Calculations on the PtPdSe$_{2}$S$_{2}$(001) surface (space group No. 14) (5.6 Å film) with DFT (LDA) yield a VBM depth below vacuum of 5.4 eV.

Experiment gives Ag (Fm-3m) a mean surface energy of 1.14 J/m² (crystal-vapour). Calculations on the (001) surface plane of elemental silver (Ag) (space group No. 225) (14.2 Å film) with PET-OMAD-S (machine-learned potential) yield a specific surface energy of 1.2 J m-2.

Calculations on neutral Se on the S site (site 3 of 3) in Hf$_{3}$Zr$_{2}$S$_{3}$Se$_{7}$ (space group No. 156) (45-atom cell) with r2SCAN+D3(BJ) yield a mean outward displacement of first-shell atoms from the defect site of 0.045 angstrom and a maximum host-atom displacement of 0.051 angstrom.

With revTPSS, we obtain for a (11-20) film of CaMg2Bi2 (about 10 Å thick, with As for the outermost Bi) an electron affinity (EA) of 3.1 eV.